With r2SCAN + SOC + Boltzmann transport, we obtain for Ni₃Sn (#59) (a < b setting) (remark: the same calculation in r2SCAN missed its lab check) an EMFP at 295 K, ∥ a (ρλ product / phonon-limited resistivity) of 12.5 nm, an EMFP at 295 K, ∥ b (ρλ product / phonon-limited resistivity) of 13.5 nm, an electron mean free path in the c direction at 295 K, as the ρλ product over the electron-phonon resistivity of 12.5 nm, a current-weighted average electronic mean free path in the a direction at 295 K of 13.4 nm, a current-weighted electron mean free path along the b axis at 295 K of 14.1 nm and a current-weighted average electronic mean free path in the c direction at 295 K of 13.4 nm.
With RPBE + Boltzmann transport, we obtain for D022 TaPd3 (I4/mmm) (remark: the same calculation in r2SCAN missed its lab check) an EMFP at 295 K, ∥ a (ρλ product / phonon-limited resistivity) of 14.5 nm, an electron mean free path in the c direction at 295 K, as the ρλ product over the electron-phonon resistivity of 13.4 nm, a current-weighted average electronic mean free path in the a direction at 295 K of 15.2 nm and a current-weighted average electronic mean free path in the c direction at 295 K of 15.1 nm.
With r2SCAN + Boltzmann transport, we obtain for Pd2B (Pnnm) (remark: this method missed its lab check) an EMFP at 295 K, ∥ a (ρλ product / phonon-limited resistivity) of 12.6 nm, an EMFP at 295 K, ∥ b (ρλ product / phonon-limited resistivity) of 10.1 nm, an electron mean free path in the c direction at 295 K, as the ρλ product over the electron-phonon resistivity of 9.87 nm, a current-weighted average electronic mean free path in the a direction at 295 K of 13.6 nm, a current-weighted electron mean free path along the b axis at 295 K of 11.1 nm and a current-weighted average electronic mean free path in the c direction at 295 K of 11.1 nm.
Calculations on Cr3Si-type Mo₃Sn with r2SCAN + SOC + Boltzmann transport (remark: the same calculation in r2SCAN missed its lab check) yield a λ_mfp at 295 K, from ρλ/ρe-ph of 5.49 nm and an electronic mean free path at 295 K, weighted by contribution to the current of 5.66 nm.
Calculations on D023 zirconium trialuminide (D0_23 structure) with r2SCAN + Boltzmann transport (remark: this method missed its lab check) yield an EMFP at 295 K, ∥ a (ρλ product / phonon-limited resistivity) of 19.5 nm, an electron mean free path in the c direction at 295 K, as the ρλ product over the electron-phonon resistivity of 18.5 nm, a current-weighted average electronic mean free path in the a direction at 295 K of 20.5 nm and a current-weighted average electronic mean free path in the c direction at 295 K of 19.7 nm.
Calculations on Pd2In3 (P-3m1) with r2SCAN + Boltzmann transport (remark: this method missed its lab check) yield an EMFP at 295 K, ∥ a (ρλ product / phonon-limited resistivity) of 17.2 nm, an electron mean free path in the c direction at 295 K, as the ρλ product over the electron-phonon resistivity of 16.5 nm, a current-weighted average electronic mean free path in the a direction at 295 K of 18.1 nm and a current-weighted average electronic mean free path in the c direction at 295 K of 17.2 nm.
With r2SCAN + SOC + Boltzmann transport, we obtain for ZrIr (Cmcm) (remark: the same calculation in r2SCAN missed its lab check) an EMFP at 295 K, ∥ a (ρλ product / phonon-limited resistivity) of 11.6 nm, an EMFP at 295 K, ∥ b (ρλ product / phonon-limited resistivity) of 9.74 nm, an electron mean free path in the c direction at 295 K, as the ρλ product over the electron-phonon resistivity of 11.9 nm, a current-weighted average electronic mean free path in the a direction at 295 K of 12.2 nm, a current-weighted electron mean free path along the b axis at 295 K of 10.9 nm and a current-weighted average electronic mean free path in the c direction at 295 K of 13.0 nm.
Calculations on V₃B₂ (#127) with RPBE + Boltzmann transport (remark: the same calculation in r2SCAN missed its lab check) yield an EMFP at 295 K, ∥ a (ρλ product / phonon-limited resistivity) of 13.2 nm, an electron mean free path in the c direction at 295 K, as the ρλ product over the electron-phonon resistivity of 13.6 nm, a current-weighted average electronic mean free path in the a direction at 295 K of 14.6 nm and a current-weighted average electronic mean free path in the c direction at 295 K of 14.8 nm.
Calculations on YPd (#63) with RPBE + Boltzmann transport (remark: the same calculation in r2SCAN missed its lab check) yield an EMFP at 295 K, ∥ a (ρλ product / phonon-limited resistivity) of 8.67 nm, an EMFP at 295 K, ∥ b (ρλ product / phonon-limited resistivity) of 9.15 nm, an electron mean free path in the c direction at 295 K, as the ρλ product over the electron-phonon resistivity of 8.66 nm, a current-weighted average electronic mean free path in the a direction at 295 K of 9.64 nm, a current-weighted electron mean free path along the b axis at 295 K of 9.57 nm and a current-weighted average electronic mean free path in the c direction at 295 K of 9.22 nm.
With RPBE + Boltzmann transport, we obtain for CrB-type ZrAl (remark: the same calculation in r2SCAN missed its lab check) an EMFP at 295 K, ∥ a (ρλ product / phonon-limited resistivity) of 3.49 nm, an EMFP at 295 K, ∥ b (ρλ product / phonon-limited resistivity) of 4.03 nm, an electron mean free path in the c direction at 295 K, as the ρλ product over the electron-phonon resistivity of 4.46 nm, a current-weighted average electronic mean free path in the a direction at 295 K of 4.15 nm, a current-weighted electron mean free path along the b axis at 295 K of 4.11 nm and a current-weighted average electronic mean free path in the c direction at 295 K of 4.76 nm.
With r2SCAN + SOC + Boltzmann transport, we obtain for Heusler LiIrGa₂ (remark: the same calculation in r2SCAN missed its lab check) a λ_mfp at 295 K, from ρλ/ρe-ph of 4.45 nm and an electronic mean free path at 295 K, weighted by contribution to the current of 4.97 nm.
Calculations on LiIr (#187) with PBEsol + Boltzmann transport (remark: the same calculation in r2SCAN missed its lab check) yield an EMFP at 295 K, ∥ a (ρλ product / phonon-limited resistivity) of 9.14 nm, an electron mean free path in the c direction at 295 K, as the ρλ product over the electron-phonon resistivity of 6.02 nm, a current-weighted average electronic mean free path in the a direction at 295 K of 9.86 nm and a current-weighted average electronic mean free path in the c direction at 295 K of 9.42 nm.